Simulation summary

Mg4 Mn5 O18 Te3 (P-1) was studied in r2SCAN+U, where its bulk modulus K equals 133 GPa.
Within r2SCAN+rVV10, Ga4 K2 O7 (P2_1/c) is found to have a bulk modulus K of 63 GPa.
Within r2SCAN+rVV10, Ca3 Ge1 N3 (R-3) is found to have a bulk modulus K of 86 GPa.
Within DFT-r2SCAN, Al1 Ni6 Zn5 (P2/m) is found to have a bulk modulus K of 171 GPa.
Within DFT-r2SCAN, Pt1 Pu1 (Cmcm) is found to have a bulk modulus K of 102 GPa.
Within r2SCAN+U+rVV10, Co1 Cu2 O4 (Fd-3m) is found to have a bulk modulus K of 190 GPa.
Within DFT-r2SCAN, As2 Cd1 Cu1 La1 (P3m1) is found to have a bulk modulus K of 61 GPa.
Ga1 Hg1 La1 (P-6m2) was studied in DFT-r2SCAN, where its bulk modulus K equals 66 GPa.
Au3 Ba3 Zn1 (Imm2) was studied in DFT-r2SCAN, where its bulk modulus K equals 34 GPa.
Al1 Er2 Rh2 (Immm) was studied in DFT-r2SCAN, where its bulk modulus K equals 118 GPa.
Hf1 N1 Ti1 (P4/nmm) was studied in DFT-r2SCAN, where its bulk modulus K equals 197 GPa.
Within DFT-r2SCAN, Pt7 Sn1 (Fm-3m) is found to have a bulk modulus K of 244 GPa.
Ag1 Al1 P2 S6 (C2) was studied in r2SCAN+rVV10, where its bulk modulus K equals 36 GPa.
Ga1 Ni1 Sn5 Y2 (Amm2) was studied in DFT-PBEsol, where its bulk modulus K equals 75 GPa.
Ba2AlGe2 (C2/m) was studied in DFT-PBEsol, where its bulk modulus K equals 34 GPa.
orthorhombic palladium diselenide (Pbca) was studied in r2SCAN+rVV10, where its bulk modulus K equals 45 GPa.
Within DFT-r2SCAN, Ba1 Pt1 (P6_3/mmc) is found to have a bulk modulus K of 55 GPa.
Hf4 O8 V1 (C2/m) was studied in r2SCAN+U+rVV10, where its bulk modulus K equals 137 GPa.
Within r2SCAN+rVV10, In1 S2 Tl3 (P3m1) is found to have a bulk modulus K of 20 GPa.
Co3 Ga2 Mn1 (Cmmm) was studied in DFT-r2SCAN, where its bulk modulus K equals 169 GPa.
Within DFT-r2SCAN, cubic BaTiO3 (Pm-3m) is found to have a bulk modulus K of 181 GPa. In experiments on it, the bulk modulus is 200 GPa (cubic perovskite).
Within DFT-r2SCAN, N8 Nb1 Sc7 (Fm-3m) is found to have a bulk modulus K of 229 GPa.
Cd3 Hg1 Se4 (Pmn2_1) was studied in r2SCAN+rVV10, where its bulk modulus K equals 54 GPa.
Within DFT-r2SCAN, N1 Sc2 Sn1 (P6_3/mmc) is found to have a bulk modulus K of 118 GPa.
Within DFT-r2SCAN, Fe3 Ge2 Zr1 (Pmmn) is found to have a bulk modulus K of 134 GPa.
Within DFT (LDA), Ca3 Ni8 Y1 (R3m) is found to have a bulk modulus K of 125 GPa.
Within DFT-r2SCAN, gold diantimonide (C2/c) is found to have a bulk modulus K of 53 GPa.
Fe3 Si2 V1 (P-3m1) was studied in DFT-r2SCAN, where its bulk modulus K equals 239 GPa.
Within r2SCAN+D4, Hf1 Se5 (Cmcm) is found to have a bulk modulus K of 28 GPa.
Within DFT-r2SCAN, Cd2 O8 Ti3 (P6_3mc) is found to have a bulk modulus K of 148 GPa.
Ge2 Ir1 La2 (C2/m) was studied in DFT-r2SCAN, where its bulk modulus K equals 80 GPa.
Te1 Tl1 Y2 (Cmcm) was studied in r2SCAN+rVV10, where its bulk modulus K equals 67 GPa.